Simulation summary

| Compound | Symmetry | Case | Theory | Result |
|---|---|---|---|---|
| ordered W$_{0.5}$Mo$_{0.5}$S$_2$ | R3m, rhombohedral | biaxially strained by +3% in the (0001) plane, cell otherwise fixed | PBE+D3(BJ) | average nearest-neighbour interatomic distance 2.426 Å; shortest S–X distance (X in the first shell) 2.423 Å; longest center-to-vertex distance in the S coordination polyhedron 2.429 Å |
| ordered Ta$_{0.5}$Nb$_{0.5}$As$_{0.25}$P$_{0.75}$ | C2, monoclinic | uniaxial strain ∥ [100]: +2%, transverse dimensions constant | DFT-r2SCAN | average nearest-neighbour interatomic distance 2.546 Å; shortest P–X distance (X in the first shell) 2.535 Å; longest center-to-vertex distance in the P coordination polyhedron 2.613 Å |
| GeBi$_2$Te$_4$ | - | nanosheet, +1% in-plane biaxial strain | DFT-PBEsol | average nearest-neighbour interatomic distance 3.009 Å; height difference Δz between the highest and lowest atoms 11.01 Å; shortest Bi–X distance (X in the first shell) 3.035 Å; longest center-to-vertex distance in the Bi coordination polyhedron 3.228 Å |
| MgO | Fm-3m | +3% biaxial strain in the (111) plane, other dimensions held | DFT-PBEsol | average nearest-neighbour interatomic distance 2.147 Å; shortest Mg–X distance (X in the first shell) 2.147 Å; longest center-to-vertex distance in the Mg coordination polyhedron 2.147 Å |
| C11b WSi$_2$ | - | uniaxial strain ∥ [001]: -3.6%, transverse dimensions constant | DFT-PBE | average nearest-neighbour interatomic distance 2.521 Å; shortest W–X distance (X in the first shell) 2.532 Å; longest center-to-vertex distance in the W coordination polyhedron 2.606 Å |
| SnGeSi$_4$ | Cm, monoclinic | uniaxial strain ∥ [100]: +2.4%, transverse dimensions constant | DFT-r2SCAN | average nearest-neighbour interatomic distance 2.417 Å; shortest Si–X distance (X in the first shell) 2.352 Å; longest center-to-vertex distance in the Si coordination polyhedron 2.637 Å |
| Bi$_3$SbSTe$_5$ | P1, triclinic | sheared by +1.5% between the [010] and [100] axes | r2SCAN+D3(BJ) | average nearest-neighbour interatomic distance 2.931 Å; shortest S–X distance (X in the first shell) 2.544 Å; longest center-to-vertex distance in the S coordination polyhedron 2.872 Å |
| ordered W$_{0.5}$Mo$_{0.5}$S$_{1.5}$Te$_{0.5}$ | P3m1, trigonal | biaxially strained by +3% in the (0001) plane, cell otherwise fixed | PBE+D3(BJ) | average nearest-neighbour interatomic distance 2.483 Å; shortest W–X distance (X in the first shell) 2.448 Å; longest center-to-vertex distance in the W coordination polyhedron 2.450 Å |
| Nb$_3$Ta$_3$PtAl | R3, rhombohedral | at the lattice parameters of Nb$_3$Mo$_3$PtAl | DFT-r2SCAN | average nearest-neighbour interatomic distance 2.600 Å; average nearest-neighbor distance at the 14-coordinate Ta site 2.945 Å |
| ordered W$_{0.5}$Mo$_{0.5}$O$_3$ | P2$_1$/m, monoclinic | biaxially strained by +2.25% in the (001) plane, cell otherwise fixed | rev-vdW-DF2 | average nearest-neighbour interatomic distance 1.793 Å; shortest W–X distance (X in the first shell) 1.709 Å; longest center-to-vertex distance in the W coordination polyhedron 2.130 Å |
| Sr$_2$PbSnO$_6$ | C2/m, monoclinic | biaxially strained by +4.5% in the (001) plane, cell otherwise fixed | DFT-PBE | average nearest-neighbour interatomic distance 2.239 Å; shortest Sn–X distance (X in the first shell) 2.123 Å; longest center-to-vertex distance in the Sn coordination polyhedron 2.163 Å |
| Na$_6$Sn$_2$S$_7$ | C2/c, monoclinic | biaxially strained by -2.25% in the (100) plane, cell otherwise fixed | DFT-PBE | average nearest-neighbour interatomic distance 2.565 Å; shortest Sn–X distance (X in the first shell) 2.378 Å; longest center-to-vertex distance in the Sn coordination polyhedron 2.462 Å |
| Co5Pd3 | C2/m | -4.5% uniaxial strain along [010], other dimensions held | DFT-PBEsol | average nearest-neighbour interatomic distance 2.462 Å; shortest Pd–X distance (X in the first shell) 2.481 Å; longest center-to-vertex distance in the Pd coordination polyhedron 2.638 Å |
| SbB$_3$N$_4$ | Pmm2, orthorhombic | at the lattice parameters of AlB$_3$N$_4$ | rev-vdW-DF2 | average nearest-neighbour interatomic distance 1.489 Å; average nearest-neighbor distance at the 3-coordinate Sb site 1.822 Å |
| MnFeTe$_2$ | - | nanosheet, uniaxial ΔL/L$_0$ = -2% along the in-plane direction orthogonal to a shortest lattice vector | DFT-PBEsol | average nearest-neighbour interatomic distance 2.541 Å; height difference Δz between the highest and lowest atoms 3.627 Å; shortest Fe–X distance (X in the first shell) 2.537 Å; longest center-to-vertex distance in the Fe coordination polyhedron 2.559 Å; resulting in-plane strain in the transverse direction 1.749 % |
| WPCl | P$\bar{6}$m2, hexagonal | at the lattice parameters of WPBr | PBE+D3(BJ) | average nearest-neighbour interatomic distance 2.498 Å; average nearest-neighbor distance at the 3-coordinate Cl site 2.534 Å |
| LaYO$_3$ | P3m1, trigonal | at the lattice parameters of LaScO$_3$ | DFT-PBE | average nearest-neighbour interatomic distance 2.295 Å; average nearest-neighbor distance at the 4-coordinate Y site 2.202 Å |
| Bi$_3$SbSe$_6$ | - | nanosheet | DFT-PBEsol | average nearest-neighbour interatomic distance 2.842 Å; height difference Δz between the highest and lowest atoms 6.967 Å; a 4.077 Å; length of lattice vector b 7.075 Å; average Se-site bond length (first coordination sphere) 2.931 Å |
| YAlO$_3$ | R3m, rhombohedral | at the lattice parameters of ScAlO$_3$ | DFT-r2SCAN | average nearest-neighbour interatomic distance 1.945 Å; average nearest-neighbor distance at the 3-coordinate Y site 2.414 Å |
| ordered Ta$_{0.2}$Nb$_{0.8}$C | R$\bar{3}$m, rhombohedral | at the lattice parameters of TaNb$_4$N$_5$ | DFT-PBE | average nearest-neighbour interatomic distance 2.207 Å; average nearest-neighbor distance at the 6-coordinate C site 2.211 Å |
| SnCdSe2 | - | sheet | DFT-r2SCAN | average nearest-neighbour interatomic distance 2.629 Å; height difference Δz between the highest and lowest atoms 3.374 Å; a 4.027 Å; length of lattice vector b 11.20 Å; average nearest-neighbor distance at the 3-coordinate Cd site 2.698 Å |
| EuZn$_2$Ge$_2$ | P4/nmm, tetragonal | sheared by +4.5% between the [110] and [001] axes | DFT-PBE | average nearest-neighbour interatomic distance 2.667 Å; shortest Eu–X distance (X in the first shell) 3.287 Å; longest center-to-vertex distance in the Eu coordination polyhedron 3.522 Å |
| ordered TiGe$_{0.25}$Si$_{1.75}$ | C2, monoclinic | sheared by +3.6% between the [001] and [010] axes | DFT-r2SCAN | average nearest-neighbour interatomic distance 2.525 Å; shortest Si–X distance (X in the first shell) 2.483 Å; longest center-to-vertex distance in the Si coordination polyhedron 3.292 Å |
| SnGe$_2$N$_4$ | Pm, monoclinic | uniaxial strain ∥ [100]: -2.25%, transverse dimensions constant | DFT-PBE | average nearest-neighbour interatomic distance 1.887 Å; shortest Sn–X distance (X in the first shell) 1.989 Å; longest center-to-vertex distance in the Sn coordination polyhedron 2.047 Å |
| Cd$_3$SeTe$_2$ | P3m1, trigonal | uniaxial strain ∥ [1$\bar{1}$00]: +1%, transverse dimensions constant | DFT-PBE | average nearest-neighbour interatomic distance 2.781 Å; shortest Te–X distance (X in the first shell) 2.846 Å; longest center-to-vertex distance in the Te coordination polyhedron 2.872 Å |
| CaCd2As2 | P-3m1 | on the lattice of CaCd2Sb2 | DFT-PBEsol | average nearest-neighbour interatomic distance 2.908 Å; average nearest-neighbor distance at the 7-coordinate As site 3.019 Å |
| TiSSe | - | nanosheet | DFT-PBEsol | average nearest-neighbour interatomic distance 2.434 Å; height difference Δz between the highest and lowest atoms 3.154 Å; a 3.404 Å; length of lattice vector b 5.913 Å; average nearest-neighbor distance at the 6-coordinate Ti site 2.468 Å |
| K5Cl3Br2 | R-3m | +2.4% shear strain between [0001] and [11-20] | DFT-PBEsol | average nearest-neighbour interatomic distance 3.134 Å; shortest Br–X distance (X in the first shell) 3.217 Å; longest center-to-vertex distance in the Br coordination polyhedron 3.279 Å |
| BAs | - | nanosheet | DFT-PBE | average nearest-neighbour interatomic distance 1.959 Å; height difference Δz between the highest and lowest atoms 0.000 Å; a 3.393 Å; average nearest-neighbor distance at the 3-coordinate As site 1.959 Å |
| BiVBr$_6$ | - | nanosheet, uniaxial Δa/a$_0$ = +3%, with a the shortest lattice vector | DFT-PBE | average nearest-neighbour interatomic distance 2.602 Å; height difference Δz between the highest and lowest atoms 3.045 Å; shortest Bi–X distance (X in the first shell) 2.872 Å; longest center-to-vertex distance in the Bi coordination polyhedron 2.903 Å; resulting in-plane strain in the transverse direction -1.453 % |
| ordered SnS$_{0.5}$Se$_{0.5}$ | P4/mmm, tetragonal | at the lattice parameters of Cd$_2$SSe | DFT (LDA) | average nearest-neighbour interatomic distance 2.734 Å; average nearest-neighbor distance at the 6-coordinate Sn site 2.736 Å |
| ordered In$_{0.5}$AlGa$_{0.5}$Se$_3$ | - | nanosheet, +3.6% in-plane biaxial strain | DFT-PBE | average nearest-neighbour interatomic distance 2.477 Å; height difference Δz between the highest and lowest atoms 6.062 Å; shortest In–X distance (X in the first shell) 2.678 Å; longest center-to-vertex distance in the In coordination polyhedron 2.793 Å |